Compound, Space group, Functional, Computed smallest direct gap [eV]
CS2, Cmce, HSE06+D3, 4.269